Relaxed structures from a DFT study of C2H4 adsorbed on bare bixbyite Y2O3(111)

They can include metastable forms and reference structures, such as a clean host or a free molecule. Learned potentials proposed many of the starting structures, and made any amorphous part.

A slab (C2H4O72Y48), relaxed in r2SCAN+rVV10 with the first 40 atoms held:
126
Lattice="14.9658 0 0 -7.4829 12.9608 0 0 0 29" pbc="T T F"
O -0.028 6.558 5
O -1.793 9.699 5
O 1.81 9.658 5.001
O 3.585 6.307 5.317
O -3.818 6.697 5.316
O 0.222 12.912 5.317
O 9.199 3.11 5.449
O 7.665 6.412 5.45
O 10.955 0.029 5.457
O 5.573 3.434 5.451
O 2.027 3.454 5.459
O 9.457 9.473 5.458
Y 7.277 2.026 5.811
Y 9.565 5.29 5.811
Y 5.596 5.64 5.811
Y -0.003 8.639 5.75
Y -1.866 5.791 5.893
Y 3.393 8.45 5.894
Y -1.538 11.675 5.894
Y 11.103 2.109 6.04
Y 3.754 2.286 6.041
Y 1.62 5.535 6.039
Y 7.582 8.562 6.041
Y -3.504 8.785 6.039
Y 1.873 11.597 6.039
Y 0.318 2.337 6.259
Y -5.621 11.512 6.259
Y 5.294 12.068 6.259
O 1.976 0.774 6.368
O 13.301 1.325 6.368
O 7.161 10.857 6.368
O 5.379 0.816 6.641
O 11.563 4.25 6.64
O 5.496 7.889 6.642
O -0.355 4.382 6.806
O 3.86 10.463 6.805
O -3.515 11.072 6.805
O -1.696 7.598 7.076
O 1.743 7.694 7.076
O -0.058 10.624 7.076
O 7.556 2.28 7.977
O 5.684 5.276 7.977
O 9.209 5.404 7.979
O 10.994 1.898 8.213
O 3.625 2.482 8.213
O 7.819 8.573 8.216
O 0.288 2.111 8.438
O 2.005 5.13 8.354
O -4.048 8.654 8.361
O -5.803 11.651 8.441
O 2.033 12.134 8.358
O 5.504 12.156 8.439
Y 2.133 0.879 8.846
Y 5.577 1.337 8.808
Y 13.133 1.412 8.831
Y 11.011 4.161 8.808
Y 5.85 7.456 8.811
Y 7.171 10.669 8.836
Y -0.003 4.319 9.015
Y 7.481 4.318 9.015
Y -3.746 10.801 9.019
Y 3.739 10.799 9.017
Y 9.109 1.18 9.225
Y 3.95 4.476 9.214
Y 1.826 7.226 9.201
Y 9.383 7.299 9.23
Y -2.14 7.761 9.203
Y 0.306 10.928 9.201
O -0.296 6.526 9.599
O 1.973 9.443 9.595
O -1.687 9.948 9.599
O -2.014 3.51 9.674
O 5.445 9.464 9.678
O -3.441 12.945 9.681
O 7.141 0.062 9.82
O 11.336 6.151 9.826
O 3.963 6.74 9.823
O 5.758 3.235 10.05
O 9.281 3.364 10.056
O 7.406 6.354 10.06
O 13.216 0.944 10.956
O 1.692 1.046 10.971
O 7.535 10.973 10.962
O 0.342 4.253 11.224
O -3.977 10.529 11.232
O 3.619 11.133 11.231
O 9.462 0.746 11.394
O 3.405 4.378 11.367
O 9.583 7.819 11.401
O 1.656 7.317 11.662
O -1.98 7.861 11.674
O 0.314 10.739 11.67
Y -0.318 6.296 11.781
Y 2.183 9.529 11.774
Y -1.871 10.087 11.778
Y 7.377 0.075 11.993
Y -1.631 3.1 11.985
Y 11.209 6.349 11.999
Y 3.843 6.515 11.996
Y 5.603 9.998 11.997
Y -3.99 12.822 11.998
Y 11.567 0.186 12.139
Y 9.014 9.924 12.145
Y 1.862 2.881 12.162
Y 9.362 2.996 12.222
Y 5.393 3.347 12.216
Y 7.679 6.608 12.227
Y 0 0.006 12.282
O 7.293 2.224 12.586
O -2.026 5.18 12.596
O 9.386 5.203 12.589
O 5.753 5.523 12.598
O 4.003 8.6 12.579
O -1.983 12.127 12.578
O 3.812 1.946 12.733
O 11.373 2.33 12.716
O 7.255 8.684 12.722
O 0.008 2.084 13.044
O -5.698 11.901 13.041
O 5.667 11.94 13.034
H 0.294 4.581 14.339
H 1.542 5.966 14.425
C 1.316 4.906 14.525
C 2.245 4.038 14.921
H 2.006 2.988 15.063
H 3.261 4.344 15.145

A slab (C2H4O72Y48), relaxed in r2SCAN+rVV10 with the first 40 atoms held:
126
Lattice="14.9658 0 0 -7.4829 12.9608 0 0 0 29" pbc="T T F"
O -0.028 6.558 5
O -1.793 9.699 5
O 1.81 9.658 5.001
O 3.585 6.307 5.317
O -3.818 6.697 5.316
O 0.222 12.912 5.317
O 9.199 3.11 5.449
O 7.665 6.412 5.45
O 10.955 0.029 5.457
O 5.573 3.434 5.451
O 2.027 3.454 5.459
O 9.457 9.473 5.458
Y 7.277 2.026 5.811
Y 9.565 5.29 5.811
Y 5.596 5.64 5.811
Y -0.003 8.639 5.75
Y -1.866 5.791 5.893
Y 3.393 8.45 5.894
Y -1.538 11.675 5.894
Y 11.103 2.109 6.04
Y 3.754 2.286 6.041
Y 1.62 5.535 6.039
Y 7.582 8.562 6.041
Y -3.504 8.785 6.039
Y 1.873 11.597 6.039
Y 0.318 2.337 6.259
Y -5.621 11.512 6.259
Y 5.294 12.068 6.259
O 1.976 0.774 6.368
O 13.301 1.325 6.368
O 7.161 10.857 6.368
O 5.379 0.816 6.641
O 11.563 4.25 6.64
O 5.496 7.889 6.642
O -0.355 4.382 6.806
O 3.86 10.463 6.805
O -3.515 11.072 6.805
O -1.696 7.598 7.076
O 1.743 7.694 7.076
O -0.058 10.624 7.076
O 7.555 2.28 7.977
O 5.684 5.276 7.977
O 9.209 5.404 7.979
O 10.994 1.898 8.213
O 3.625 2.482 8.213
O 7.819 8.573 8.216
O 0.288 2.111 8.438
O 2.006 5.129 8.355
O -4.048 8.654 8.361
O -5.803 11.651 8.44
O 2.033 12.134 8.358
O 5.504 12.156 8.438
Y 2.133 0.879 8.845
Y 5.577 1.337 8.808
Y 13.133 1.412 8.83
Y 11.011 4.161 8.808
Y 5.85 7.456 8.811
Y 7.171 10.669 8.835
Y -0.003 4.319 9.015
Y 7.481 4.318 9.015
Y -3.746 10.8 9.019
Y 3.739 10.798 9.017
Y 9.109 1.18 9.225
Y 3.949 4.476 9.216
Y 1.826 7.225 9.201
Y 9.383 7.299 9.23
Y -2.14 7.761 9.203
Y 0.306 10.928 9.201
O -0.295 6.526 9.599
O 1.973 9.442 9.595
O -1.687 9.948 9.599
O -2.014 3.51 9.674
O 5.444 9.464 9.678
O -3.44 12.945 9.68
O 7.141 0.062 9.82
O 11.336 6.151 9.826
O 3.964 6.74 9.823
O 5.758 3.235 10.051
O 9.281 3.363 10.056
O 7.406 6.354 10.06
O 13.215 0.943 10.956
O 1.692 1.046 10.971
O 7.535 10.972 10.961
O 0.342 4.253 11.224
O -3.977 10.528 11.232
O 3.619 11.132 11.231
O 9.462 0.746 11.394
O 3.404 4.378 11.369
O 9.584 7.819 11.401
O 1.657 7.316 11.663
O -1.98 7.861 11.673
O 0.314 10.739 11.67
Y -0.318 6.296 11.78
Y 2.183 9.529 11.775
Y -1.871 10.086 11.778
Y 7.376 0.074 11.993
Y -1.631 3.099 11.986
Y 11.209 6.348 11.999
Y 3.844 6.516 11.997
Y 5.603 9.998 11.997
Y -3.99 12.822 11.998
Y 11.566 0.185 12.139
Y 9.014 9.924 12.145
Y 1.862 2.88 12.163
Y 9.362 2.996 12.222
Y 5.393 3.347 12.216
Y 7.68 6.608 12.227
Y 0 0.005 12.28
O 7.292 2.224 12.586
O -2.025 5.18 12.597
O 9.386 5.202 12.589
O 5.754 5.523 12.596
O 4.003 8.6 12.58
O -1.983 12.126 12.578
O 3.812 1.945 12.733
O 11.373 2.33 12.716
O 7.255 8.684 12.721
O 0.007 2.081 13.043
O -5.698 11.9 13.041
O 5.667 11.94 13.033
H 0.306 4.645 14.311
C 1.342 4.88 14.548
H 1.656 5.92 14.49
C 2.173 3.925 14.96
H 1.834 2.897 15.058
H 3.2 4.134 15.237

A slab (C2H4O72Y48), relaxed in r2SCAN+rVV10 with the first 40 atoms held:
126
Lattice="14.9658 0 0 -7.4829 12.9608 0 0 0 29" pbc="T T F"
O -0.028 6.558 5
O -1.793 9.699 5
O 1.81 9.658 5.001
O 3.585 6.307 5.317
O -3.818 6.697 5.316
O 0.222 12.912 5.317
O 9.199 3.11 5.449
O 7.665 6.412 5.45
O 10.955 0.029 5.457
O 5.573 3.434 5.451
O 2.027 3.454 5.459
O 9.457 9.473 5.458
Y 7.277 2.026 5.811
Y 9.565 5.29 5.811
Y 5.596 5.64 5.811
Y -0.003 8.639 5.75
Y -1.866 5.791 5.893
Y 3.393 8.45 5.894
Y -1.538 11.675 5.894
Y 11.103 2.109 6.04
Y 3.754 2.286 6.041
Y 1.62 5.535 6.039
Y 7.582 8.562 6.041
Y -3.504 8.785 6.039
Y 1.873 11.597 6.039
Y 0.318 2.337 6.259
Y -5.621 11.512 6.259
Y 5.294 12.068 6.259
O 1.976 0.774 6.368
O 13.301 1.325 6.368
O 7.161 10.857 6.368
O 5.379 0.816 6.641
O 11.563 4.25 6.64
O 5.496 7.889 6.642
O -0.355 4.382 6.806
O 3.86 10.463 6.805
O -3.515 11.072 6.805
O -1.696 7.598 7.076
O 1.743 7.694 7.076
O -0.058 10.624 7.076
O 7.556 2.28 7.977
O 5.685 5.276 7.976
O 9.209 5.404 7.979
O 10.995 1.898 8.213
O 3.626 2.482 8.212
O 7.818 8.573 8.216
O 0.288 2.111 8.439
O 2.005 5.129 8.354
O -4.05 8.654 8.361
O -5.803 11.652 8.441
O 2.033 12.133 8.358
O 5.504 12.157 8.439
Y 2.134 0.88 8.847
Y 5.578 1.336 8.807
Y 13.133 1.412 8.831
Y 11.012 4.161 8.808
Y 5.849 7.456 8.812
Y 7.171 10.669 8.835
Y -0.001 4.318 9.017
Y 7.482 4.318 9.014
Y -3.746 10.801 9.019
Y 3.739 10.798 9.017
Y 9.11 1.18 9.225
Y 3.95 4.476 9.213
Y 1.826 7.225 9.2
Y 9.382 7.299 9.23
Y -2.142 7.762 9.202
Y 0.307 10.928 9.201
O -0.297 6.526 9.597
O 1.973 9.441 9.596
O -1.687 9.949 9.598
O -2.014 3.51 9.675
O 5.444 9.464 9.679
O -3.44 12.946 9.681
O 7.142 0.061 9.82
O 11.334 6.151 9.826
O 3.962 6.739 9.824
O 5.76 3.233 10.048
O 9.282 3.364 10.056
O 7.405 6.353 10.061
O 13.217 0.944 10.957
O 1.695 1.049 10.973
O 7.536 10.972 10.961
O 0.343 4.255 11.228
O -3.977 10.529 11.232
O 3.619 11.131 11.232
O 9.465 0.746 11.393
O 3.406 4.373 11.363
O 9.581 7.819 11.4
O 1.652 7.315 11.666
O -1.984 7.862 11.671
O 0.315 10.738 11.67
Y -0.323 6.298 11.777
Y 2.184 9.528 11.775
Y -1.871 10.087 11.777
Y 7.379 0.073 11.993
Y -1.629 3.103 11.988
Y 11.206 6.35 11.998
Y 3.84 6.511 12
Y 5.602 9.996 11.997
Y -3.989 12.824 12
Y 11.569 0.186 12.139
Y 9.014 9.924 12.145
Y 1.865 2.882 12.169
Y 9.364 2.996 12.222
Y 5.396 3.343 12.212
Y 7.677 6.607 12.227
Y 0.002 0.004 12.279
O 7.295 2.223 12.585
O -2.029 5.182 12.595
O 9.384 5.202 12.589
O 5.751 5.519 12.6
O 4.003 8.596 12.578
O -1.981 12.127 12.577
O 3.814 1.947 12.738
O 11.375 2.33 12.718
O 7.254 8.683 12.722
O 0.009 2.08 13.042
O -5.697 11.9 13.041
O 5.669 11.94 13.033
H 2.03 5.985 14.313
H 3.453 4.818 14.559
C 2.378 4.982 14.557
C 1.527 4.025 14.923
H 0.455 4.181 14.958
H 1.873 3.038 15.211

A slab (C2H4O72Y48), relaxed in r2SCAN+rVV10 with the first 40 atoms held:
126
Lattice="14.9658 0 0 -7.4829 12.9608 0 0 0 29" pbc="T T F"
O -0.028 6.558 5
O -1.793 9.699 5
O 1.81 9.658 5.001
O 3.585 6.307 5.317
O -3.818 6.697 5.316
O 0.222 12.912 5.317
O 9.199 3.11 5.449
O 7.665 6.412 5.45
O 10.955 0.029 5.457
O 5.573 3.434 5.451
O 2.027 3.454 5.459
O 9.457 9.473 5.458
Y 7.277 2.026 5.811
Y 9.565 5.29 5.811
Y 5.596 5.64 5.811
Y -0.003 8.639 5.75
Y -1.866 5.791 5.893
Y 3.393 8.45 5.894
Y -1.538 11.675 5.894
Y 11.103 2.109 6.04
Y 3.754 2.286 6.041
Y 1.62 5.535 6.039
Y 7.582 8.562 6.041
Y -3.504 8.785 6.039
Y 1.873 11.597 6.039
Y 0.318 2.337 6.259
Y -5.621 11.512 6.259
Y 5.294 12.068 6.259
O 1.976 0.774 6.368
O 13.301 1.325 6.368
O 7.161 10.857 6.368
O 5.379 0.816 6.641
O 11.563 4.25 6.64
O 5.496 7.889 6.642
O -0.355 4.382 6.806
O 3.86 10.463 6.805
O -3.515 11.072 6.805
O -1.696 7.598 7.076
O 1.743 7.694 7.076
O -0.058 10.624 7.076
O 7.556 2.28 7.977
O 5.685 5.276 7.977
O 9.209 5.404 7.979
O 10.994 1.898 8.213
O 3.625 2.482 8.213
O 7.819 8.573 8.216
O 0.288 2.111 8.438
O 2.005 5.13 8.354
O -4.048 8.654 8.361
O -5.803 11.652 8.441
O 2.033 12.134 8.358
O 5.504 12.157 8.439
Y 2.133 0.88 8.846
Y 5.577 1.338 8.808
Y 13.133 1.412 8.831
Y 11.011 4.161 8.808
Y 5.85 7.457 8.812
Y 7.171 10.669 8.836
Y -0.003 4.32 9.015
Y 7.481 4.319 9.015
Y -3.746 10.801 9.019
Y 3.739 10.799 9.017
Y 9.109 1.18 9.225
Y 3.95 4.476 9.213
Y 1.825 7.226 9.201
Y 9.383 7.299 9.23
Y -2.141 7.761 9.203
Y 0.306 10.929 9.201
O -0.296 6.526 9.599
O 1.973 9.443 9.595
O -1.687 9.948 9.599
O -2.014 3.51 9.674
O 5.445 9.464 9.679
O -3.441 12.946 9.681
O 7.141 0.062 9.82
O 11.335 6.151 9.826
O 3.963 6.74 9.823
O 5.759 3.235 10.05
O 9.281 3.364 10.056
O 7.405 6.354 10.061
O 13.216 0.945 10.957
O 1.692 1.048 10.972
O 7.535 10.975 10.962
O 0.342 4.254 11.223
O -3.977 10.529 11.232
O 3.619 11.133 11.231
O 9.462 0.747 11.394
O 3.406 4.377 11.364
O 9.582 7.82 11.401
O 1.655 7.318 11.661
O -1.981 7.861 11.674
O 0.314 10.74 11.67
Y -0.319 6.295 11.781
Y 2.183 9.53 11.774
Y -1.871 10.087 11.778
Y 7.377 0.075 11.993
Y -1.631 3.1 11.985
Y 11.208 6.35 11.999
Y 3.84 6.514 11.996
Y 5.602 9.998 11.998
Y -3.99 12.823 11.999
Y 11.567 0.186 12.139
Y 9.014 9.925 12.144
Y 1.862 2.882 12.162
Y 9.362 2.997 12.222
Y 5.393 3.348 12.215
Y 7.678 6.609 12.227
Y 0.001 0.008 12.284
O 7.292 2.225 12.585
O -2.028 5.18 12.595
O 9.385 5.203 12.589
O 5.751 5.524 12.599
O 4.002 8.599 12.579
O -1.983 12.127 12.578
O 3.811 1.948 12.735
O 11.373 2.33 12.716
O 7.255 8.685 12.722
O 0.01 2.088 13.045
O -5.697 11.901 13.041
O 5.668 11.941 13.034
H 0.296 4.511 14.39
H 1.387 6.026 14.371
C 1.283 4.951 14.508
C 2.331 4.209 14.862
H 2.232 3.143 15.047
H 3.316 4.638 15.015
